Calculated properties

Task: estimate the r2SCAN+rVV10 result for the band of the symmetric Si-N stretch of N bonded to Hf and two Si (mixed with the Si-N stretch of NH bonded to Hf and Si; one mode per cell) at the reacting site after the step N-H* + N-Hf(NH2)3* → (N)2Hf(NH2)2* + NH3 (earlier: HfCl4 binds at N-H and loses Cl as HCl, then NH3 replaces the grafted group's Cl with NH2, releasing HCl (three times)) on β-Si3N4(0001) with 6.0 NH2 and 6.0 NH per nm² (1.5 nm² cell) (remark: the product may have lower forms).
Answer: mean length of the bonds involved in the stretch 1.674 Å, longitudinal interatomic force constant (Cartesian IFC) of the bond 23.4 eV/Å² and proportion of the band due to the named motion 33 %

Q: What does a mean-field microkinetic model on optB88-vdW//rev-vdW-DF2 (worse than guessing on published processes) give for the CpIr(COD)/O2/H2 thermal ALD process for Ir on Ir(211) (doses: 10 Pa for 2 s then 100 Pa for 10 s then 100 Pa for 10 s, with 5 s purges, cod: 1,5-cyclooctadiene) (remark: this model missed its lab check; every site acts as a step edge in the model; the precursor already loosens a ligand as it lands; the model has no sink for the precursor's carbon, so any that stays limits growth; self-limited growth)?
A: The net number of Ir atoms deposited per unit area per cycle at 200 °C is 1.1 atoms/nm² and the net number of Ir atoms deposited per unit area per cycle at 300 °C is 2.0 atoms/nm².

Q: What does optB88-vdW//rev-vdW-DF2 give for an adlayer of CHC on Rh(100) (1.16 nm² cell)?
A: The mean energy of formation per adsorbate from CH4(g) and H2(g) at 0.9 per nm² is 1.88 eV, the mean energy of formation per adsorbate from CH4(g) and H2(g) at 3.4 per nm² is 1.92 eV, the mean energy of formation per adsorbate from CH4(g) and H2(g) at 5.2 per nm² is 1.99 eV, the mean energy of formation per adsorbate from CH4(g) and H2(g) at 6.9 per nm² is 2.06 eV, the mean energy of formation per adsorbate from CH4(g) and H2(g) at 7.7 per nm² is 2.36 eV and the mean energy of formation per adsorbate from CH4(g) and H2(g) at 8.6 per nm² is 2.64 eV.

Task: estimate the r2SCAN+rVV10 result for the band of the bend of OH bonded to Hf (mixed with the Hf-O stretch of OH bonded to Hf; torsion of OH bonded to Si; one mode per cell) at the reacting site after the step Hf-O-H* + InMe3 → Hf-O-InMe2* + CH4 (earlier: HfCl4 binds at O-H and loses Cl as HCl, then H2O replaces the grafted group's Cl with OH, releasing HCl (three times)) on Q³ α-cristobalite SiO2(101) surface (4.9 SiOH nm⁻²) (in-plane cell area of 1.6 nm²) (remark: such values missed their lab check in r2SCAN+rVV10; the product may have lower forms).
Answer: ω_harm 509 cm^-1 and harmonic frequency with H replaced by D 399 cm^-1

Q: What does DD-PBE0 on HSE06 geometries give for vanadium at a substitutional site in diamond-cubic germanium [Fd-3m] (at the measured lattice, charge -1, spin 1, about Td symmetry, nucleus: Ge with 4 Ge at 2.44 to 2.45 Å, 6.19 Å from the atom with the most spin, mean of 12 alike) (remark: the isotropic part lacks core polarization)?
A: The isotropic component of the germanium-73 hyperfine tensor is 0.89 MHz and the uniaxial part (A∥ − A_iso)/2 of the Ge-73 hyperfine tensor is 0.08 MHz.

Task: estimate the DD-PBE0 on HSE06 geometries result for a Cl–C defect pair (Cl_O–C_O) in monoclinic zirconium oxide (charge -2, spin 1/2, on the O site with 4 Zr at a mean 2.21 Å and the O site with 3 Zr at a mean 2.09 Å, about C1 symmetry, nucleus: Zr with 7 O at 2.06 to 2.29 Å, 5.55 Å from the atom with the most spin).
Answer: atomic spin population (Voronoi partitioning) 0.005 electrons

Q: What does r2SCAN+rVV10 give for HfCp2Cl2 adsorbed on bare θ-TaN(0001), ending in Ta (undissociated, 1.12 molecules/nm²) (remark: partly dissociated, with a bond stretched by over 18%; the surface is metastable, as it has a lower form; at best metastable, as a reacted form is lower in r2SCAN+rVV10)?
A: The largest change in Hf–C bond distance upon adsorption is 1.302 Å and the largest change in C–H bond distance upon adsorption is 0.092 Å.

Q: What does DD-PBE0 on HSE06 geometries give for Hg at the Ga position in β-gallia (charge 0, spin 1/2, on the Ga site with 6 O at a mean 2.00 Å, about C1 symmetry, nucleus: Ga with 6 O at 1.94 to 2.04 Å, 3.13 Å from the atom with the most spin)?
A: The nuclear quadrupole coupling constant (NQCC) of gallium-69 is -6.76 MHz and the atomic spin population (Voronoi partitioning) is -0.001 electrons.